DFT results

Q: What does r²SCAN+rVV10 with HSE06 band edges give for a Cd-on-Te antisite in rhombohedral ordered Mg0.5Cd0.5Te (space group R3m, no. 160) (on the 3a site, fractional coordinates 0, 0, 0.88)?
A: The (2+/+) double donor level above the valence band is 0.99 eV, the (2+/+) double donor level below the conduction band is 1.23 eV, the (+/0) donor level above the valence band is 1.02 eV, the (+/0) donor level below the conduction band is 1.19 eV, the (0/-) acceptor level above the valence band is 1.96 eV and the (0/-) acceptor level below the conduction band is 0.26 eV.

Task: estimate the r²SCAN with HSE06 band edges result for substitutional C on the O site in monoclinic Ba2TiO4 (dibarium titanate) (space group P2_1/c, no. 14) (crystallographic site 4e, x/a = 0.14, y/b = 0.68, z/c = 0.64) (remark: further charges may be stable).
Answer: (4+/+) transition level above the valence band 2.74 eV, (4+/+) transition level below the conduction band 3.00 eV, (+/0) donor level above the valence band 3.19 eV, (+/0) donor level below the conduction band 2.54 eV, (0/-) acceptor level above the valence band 3.31 eV and (0/-) acceptor level below the conduction band 2.43 eV

Q: What does r²SCAN with HSE06 band edges give for substitutional Co on the Ca site in β-tricalcium dinitride?
A: The N_unpaired (q = +1) is 4, the N_unpaired (q = 0) is 3 and the N_unpaired (q = -1) is 2.

Q: What does HSE06 hybrid DFT give for the (10-1) monoclinic Ba2V3O9 surface (space group P2_1, no. 4) (top layer O (out of BaO), then Ba (out of BaO) and O, from the bulk band edges)?
A: The ionization potential (IP) is 6.29 eV.

Q: What does r2SCAN meta-GGA give for substitutional Be on the Si site adjacent to F in an interstitial position in 4H-carborundum (space group P6_3mc, no. 186) (remark: the host may rearrange around Be_Si–F_i(+1); Be_Si–F_i can rearrange into a lower defect)?
A: The (+/0) donor level above the valence band is -0.14 eV.

Q: What does r²SCAN+rVV10 with HSE06 band edges give for a Sn monovacancy in hexagonal La3CuSnSe7 (space group P6_3, no. 173) (optimal growth conditions for forming the defect) (remark: further charges may be stable)?
A: The ΔEf(q = 0) with the Fermi energy at the VBM is 2.41 eV, the ΔEf(q = -1) with the Fermi energy at the VBM is 3.82 eV, the ΔEf(q = -2) with the Fermi energy at the VBM is 4.61 eV and the ΔEf(q = -4) with the Fermi energy at the VBM is 7.26 eV.

Q: What does HSE06 hybrid DFT give for a random mixed crystal of Ca0.5Sr0.5WO4 (space group I4_1/a, no. 88)?
A: The Ec(k ≈ (0.36, 0.54, 0)) − E_VBM is 6.13 eV.

Q: What does r²SCAN with HSE06 band edges give for a Mo-on-Sr antisite in scheelite-type strontium molybdate(VI) (space group I4_1/a, no. 88)?
A: The (3+/2+) triple donor level above the valence band is 1.98 eV, the (3+/2+) triple donor level below the conduction band is 3.26 eV, the (2+/+) double donor level above the valence band is 2.51 eV, the (2+/+) double donor level below the conduction band is 2.74 eV, the (-/2-) double acceptor level above the valence band is 4.95 eV and the (-/2-) double acceptor level below the conduction band is 0.29 eV.

Q: What does r²SCAN+rVV10 give for SrSbTe2F (space group P4/nmm)?
A: The repeat distance per layer in the bulk is 15.39 Å and the min. interlayer contact length is 3.66 Å.

Q: What does DD-RSH-CAM give for a Te monovacancy in α-molybdenum(IV) telluride?
A: The zero-phonon line (ZPL) for electron capture at q = 0 is 0.69 eV, the reorganization energy for electron capture by the q = 0 defect is 0.14 eV, the average phonon energy ⟨ħω⟩ for electron trapping at a defect of charge 0 is 15 meV, the Huang–Rhys factor (lower bound) for electron capture in the 0 charge state is 9.4, the classical barrier for electron capture by multiphonon emission at a center of charge 0 is 0.56 eV and the luminescence peak if a centre of charge 0 captures an electron radiatively is 0.56 eV.

Task: estimate the r²SCAN+rVV10 result for the (100) surface of Sn2S3 (space group P21/m) (ending in S over Sn (out of SnS) and SnS and, on the other side, ending in S (out of SnS) over Sn).
Answer: mean surface energy γ 0.32 J/m^2 and directionally averaged mean tensile surface stress f 0.8 N/m

Q: What does r2SCAN meta-GGA give for the (011) orthorhombic Hf2AlSi2 surface (space group Immm, no. 71) (top layer HfSi, then HfSi)?
A: The electron work function is 3.96 eV.